DFT results

Within r2SCAN+rVV10//rev-vdW-DF2, surface scission of the Al–N(CH3)3 bond, Al(N(CH3)3)* → Al* + N(CH3)3*, on IrAl(110) with mixed Al/Ir termination (remark: the same calculation in rev-vdW-DF2 missed its lab check) is found to have a transition-state energy relative to the adsorbed reactant of 1.42 eV.

The reaction O-H* + HfI4 → O-HfI3* + HI on β-Si3N4(0001) surface terminated with 6.0 OH nm⁻² and 6.0 NH nm⁻² (1.50 nm² slab cell, gas phase at 10 Pa) was studied in transition-state theory on optB88-vdW//r2SCAN+rVV10 (remark: r2SCAN+rVV10 missed its lab check on sticking probabilities; a lower path may exist; includes a surface proton's move; the slab has a lower form), where its log10 of the net rate per site in s⁻¹ at 150 °C, for this reaction in the absence of competing ones equals -3.3, its log10 of the net rate per site in s⁻¹ at 250 °C, for this reaction in the absence of competing ones equals -0.6, its log10 of the net rate per site in s⁻¹ at 350 °C, for this reaction in the absence of competing ones equals -0.6 and its log10 of the net rate per site in s⁻¹ at 450 °C, for this reaction in the absence of competing ones equals -0.6.

Randomly placed interstitial N atoms in NiSi2 (nickel disilicide) (space group Fm-3m) (N_defects/N_sites = 2.9/100) was studied in DFT-PBEsol, where its typical nearest-neighbour N–N separation equals 4.75 angstrom, its typical nearest-neighbor distance from N to Ni equals 1.86 angstrom, its typical nearest-neighbor distance from N to Si equals 1.70 angstrom, its typical nearest-neighbour Ni–Ni separation equals 3.72 angstrom, its typical nearest-neighbor distance from Ni to Si equals 2.30 angstrom and its typical nearest-neighbour Si–Si separation equals 2.62 angstrom.

Within DFT-r2SCAN, a substitutional Ag impurity at the Ga site in corundum-type gallium sesquioxide is found to have an Ag–O nearest-neighbour bond length for charge -1 of 2.08 angstrom, a distance of the Ag atom from the lattice site, charge -1 of 0.12 angstrom, an Ag–O nearest-neighbour bond length for charge -2 of 2.13 angstrom and a distance of the Ag atom from the lattice site, charge -2 of 0.51 angstrom.

Within DFT-r2SCAN, an H atom (neighbours In at 1.91 Å (which has 3 O), Zn at 1.99 Å (4 O), Zn at 2.07 Å (4 O); nearest O at 2.47 and 2.48 Å) at an O vacancy holding one H (charge 0; as H on metal; the missing O was bonded to 3 In; nearest metals In at 2.0 Å, In at 2.0 Å, In at 2.7 Å, In at 3.4 Å and In at 3.5 Å) in a-InZnO (In:Zn = 2:1) (remark: a learned potential made the glass; it may ionize in a larger cell; this form is never the stable one in HSE06) is found to have a N_s↑ − N_s↓ in the atom's PAW sphere of 0.014 electrons.

Within ωB97M-V/C-PCM//B3LYP-D4, the Si–C bond-breaking reaction between H2O and the organosilicate low-k model compound Si(OH)3-CH3 in the aqueous phase (associative route in pure H₂O, 3 explicit waters in addition to the reactants) (remark: this method missed its lab check) is found to have a ΔG of the reactant complex vs. separated reactants (25 °C) of 10.6 kJ mol⁻¹, a relative Gibbs energy of the intermediate adduct (25 °C, separated reactants taken as zero) of 119.4 kJ mol⁻¹, a ΔG_TS2 relative to the free reactants (Si-C breaking with H transfer, T = 25 °C) of 214.1 kJ mol⁻¹ and a ΔG of the product complex vs. separated reactants (25 °C) of -75.9 kJ mol⁻¹.

As on O's site in ZnInGaO4 (space group R3m) (on the 3a site with 1 Ga + 3 Zn neighbours at a mean 1.98 Å, in the growth that favours it most, with chemical potentials relative to the elements of 0 eV for As and -2.57 eV for O) was studied in r2SCAN with HSE06 band edges (remark: an unsure finite-size correction; not checked against measurements), where its charge-state +5 formation energy (E_F at the VB maximum) equals -6.62 eV, its charge-state +4 formation energy (E_F at the VB maximum) equals -4.11 eV and its charge-state +3 formation energy (E_F at the VB maximum) equals -2.32 eV.

the reaction Rh(cod)(Cp)* → Rh(cyclo[CH2CH2CHCHCH2CHCHCH])(Cp)* + H* on Rh(111) precovered with 5.1 O per nm² (1.57 nm² cell, cod: 1,5-cyclooctadiene) was studied in RPBE//rev-vdW-DF2, where its E_TS(covered) − E_TS(clean), both relative to the gas phase equals -0.31 eV.

Within DFT-PBEsol, the band of the bend of OH bonded to Si (mixed with the motion of the slab's own bonds; the 2nd highest in wavenumber of 3 such; one mode per cell) at the reacting site before the step Hf-O-H* + ZrCl4 → Hf-O-ZrCl3* + HCl (earlier: HfCl4 binds at O-H and loses Cl as HCl, then H2O replaces the grafted group's Cl with OH, releasing HCl (three times)) on OH-terminated α-cristobalite SiO2(101) with 4.9 single Si-OH groups per nm² (slab model with a cell area of 1.6 nm²) (remark: not checked against measurements) is found to have a surface-normal component of the infrared intensity per cell of 5.0 km/mol.

a free-standing (100) film of 6 cation layers cut from monoclinic (P21/c) Hf0.5Zr0.5O2 (Hf and Zr in alternate planes, with 1 × (O replaced by 2 Cl) on each face per 27 Å² cell) was studied in r2SCAN+rVV10 (remark: not checked against measurements), where its average bond distance of surface chlorine coordinated by 1 cation equals 2.41 angstrom, its average Bader charge of surface Cl bonded to 1 cation equals -0.62 e, its mean surface M–(μ_2-Cl) bond distance equals 2.54 angstrom, its ⟨q_Bader⟩ of surface Cl_2c equals -0.63 e, its mean surface M–(μ_2-O) bond distance equals 1.93 angstrom and its ⟨q_Bader⟩ of surface O_2c equals -1.16 e.

An O atom (bonded to 1 In, 2 Ga and 1 Zn at 1.84 to 2.32 Å) in non-crystalline In–Ga–Zn oxide with [In]:[Ga]:[Zn] = 2:1:2 (pristine, quenched model 2) was studied in HSE06 on r2SCAN geometries (remark: such values missed their lab check; a learned potential made the glass), where its ¹⁷O quadrupole coupling constant (C_Q) equals 2.53 MHz.

Within HSE06-D3(BJ)//r2SCAN+rVV10 with a CCSD(T) cluster correction, the etch step I(g) → I (on the site's own Ge), with the surface's Ge-I parted (the first reaction of I• near the Ge-Si back bond of (*Si)GeI3) on Si(111) with a full layer of H, one on each top Si atom (in-plane supercell area: 1.15 nm2) (remark: this method missed its lab check on barriers; a barrierless path may exist; another bond may react more easily; its electronic state is in doubt; semilocal DFT tends to lower or remove radicals' barriers; without the halogen atom's spin-orbit coupling) is found to have a saddle-point energy relative to the separated reactants of 0.90 eV.

the uncharged aqueous species [MoCl5(H2O)] (octahedral structure, 2S + 1 = 2) was studied in B3LYP-D4/C-PCM with no outer waters, where its minimum bond length r_min(Mo–Cl) equals 2.277 angstrom, its longest Mo–Cl bond length equals 2.348 angstrom and its Mo–O(H2O) bond length equals 2.193 angstrom.

the gas-phase dissociative ionization e⁻ + Se(NH2)(NEtMe) → Se(NH2) + NEtMe⁺ (rearranged) + 2 e⁻ was studied in CCSD(T)//ωB97X-D3(BJ) (remark: not checked against measurements), where its thermochemical threshold E_th(0 K) equals 7.24 eV.

Within DFT-HSE06, a substitutional Sn impurity at the P site in In4AsP3 (space group P-43m) (ordered phase of the alloy) (remark: not checked against measurements) is found to have a ZPL position for electron capture by a center of charge 0 of 0.67 eV.

Within harmonic transition-state theory on rev-vdW-DF2, Ru–ring bond cleavage in adsorbed Ru(cyclo[CCHCHCHCHCH]) on Ru(10-11), giving Ru* and cyclo[CCHCHCHCHCH]* (remark: this method missed its lab check on barriers) is found to have a log₁₀ of the forward rate constant k_f (s⁻¹) at 200 °C of 8.5, a log₁₀ of the forward rate constant k_f (s⁻¹) at 300 °C of 9.4, a log₁₀ of the forward rate constant k_f (s⁻¹) at 400 °C of 9.9 and a log₁₀(k_−1/s⁻¹), reverse step, per site with θ = 1 for each reacting adsorbate, T = 300 °C of 7.6.